compound	symmetry	case	lab value	functional	result
TiTaC₂	R-3m	+0.5% biaxial strain parallel to (0001)	-	DFT (PBEsol)	density of states within about 0.2 eV of the Fermi level 0.296 states/eV per atom; mean Fermi velocity 6.720 10⁵ m/s; energy relative to the unstrained cell 0.960 meV/atom; mean in-plane stress, positive in tension 3.053 GPa
rock-salt VC	Fm-3m	-	shear modulus 157 GPa (298 K), Young's modulus 430 GPa (cubic), Poisson's ratio 0.22 (cubic)	GFN1-xTB (tight binding)	shear modulus (Hill average) 115.4 GPa; Young's modulus (Hill average) 293.6 GPa; elastic constant C11 410.6 GPa; elastic constant C12 116.6 GPa; elastic constant C44 98.10 GPa; Poisson's ratio (Hill average) 0.272